Calculated properties

| Formula | Case | Method | Remark | Result |
|---|---|---|---|---|
| a-SiO₂ terminated by OH at an areal density of 4.1 nm⁻² | band of the antisymmetric C-H stretch of CH2 bonded to C and Si (mixed with the C-H stretch of CH2 bonded to two C; one mode per cell) at the reacting site before the step O-H* + O-Si(nPr)Cl2* → (O)2Si(nPr)Cl* + HCl (earlier: Si(nPr)Cl3 binds at O-H and loses Cl as HCl), cell area 1.5 nm² | DFT (PBEsol) | such values missed their lab check in r2SCAN+rVV10; one small patch, and a learned potential made the glass | harmonic vibrational wavenumber ν̃ 2971 cm^-1 |
| β-Si₃N₄(0001) covered with NH₂ (6.0 nm⁻²) and NH (6.0 nm⁻²) | band of the rock of CH3 bonded to N (mixed with the antisymmetric deformation of CH3 bonded to N; the highest in wavenumber of 3 such; one mode per cell) at the reacting site after the step N-H* + Mo(NtBu)2(NMe2)2 → N-Mo(NtBu)2(NMe2)* + HNMe2, cell area 1.5 nm² | r²SCAN+rVV10 | such values missed their lab check in r2SCAN+rVV10; the product may have lower forms | harmonic vibrational wavenumber ν̃ 1263 cm^-1 |
| ferroelectric orthorhombic hafnium(IV) oxide | Si_Hf–Oᵢ, charge -2, at a 3-fold site of O, C1 symmetry, local vibrational mode: the 2nd highest of 3 found about its light atoms, mostly of atoms other than the defect's Si and O | PBEsol at r²SCAN's lattice | its lab check passed, but had no case like this; may lie within the host's longitudinal optical band | ω_harm 809 cm^-1 |
| otherwise clean Si(001)-2×1 | band of the Si-Cl stretch of Cl bonded to Si (one mode per cell) at the reacting site before the step Cl* + H* → HCl(g) (at neighbouring atoms of two dimers in one row (Si-Cl and Sn-H)), 2.4 nm² cell | rev-vdW-DF2 | - | harmonic vibrational wavenumber ν̃ 508 cm^-1 |
| Ru(0001) with hcp-site O at one-quarter-monolayer coverage in a (2×2) arrangement | band of the in-plane vibration of H bonded to three Ru (the lower in wavenumber of 2 such; 2 modes per cell) at the reacting site after the step H2 → H* + H* (H2 dissociates at a bond to H), cell area 1.0 nm² | r²SCAN+rVV10 | such values missed their lab check in r2SCAN+rVV10; the product may have lower forms | intensity-weighted harmonic frequency ΣI_iω_i/ΣI_i 735 cm^-1; ν̃_harm with H replaced by ²H 520 cm^-1 |